Calculated properties

amorphous Si2N2O, reaction Si-O + HBr → Si-Br + H-O of one molecule with one Si-O bond, at one 1.6 Å bond picked as typical, with the attacked Si bonded to 3 O and 1 N, and the leaving O to 2 Si at an angle of 145° to the bond by r2SCAN+rVV10 (remark: a learned potential made the glass) -> theoretical supercell bandgap at the Γ point prior to insertion of the molecule 3.21 eV, theoretical Γ-point electronic gap of the cell in the initial state (molecule in place, not yet reacted) 3.18 eV